Calculated properties

| Compound | System | Functional | Remark | Spacing of the (q/q−1) and (q+1/q) charge transition levels, U_eff = ε(q/q−1) − ε(q+1/q), at q = -1 [eV] |
|---|---|---|---|---|
| interstitial C near the interface of nitrided SiO2 on 4H-SiC(11-20) | 0.9 Å into the amorphous SiO2 from interface 2, bonded to 1 N at charge +2, bonded to 1 H + 1 O + 2 Si at charge -2 | r2SCAN | one site in one model; includes a wider rearrangement of the stack; the defect moves or rebonds away from this site; the same calculation in HSE06 missed its lab check | 0.94 |